First-principles data

Q: What does HSE06 give for a 2D slab of InNbO3?
A: The IP is 6.1 eV.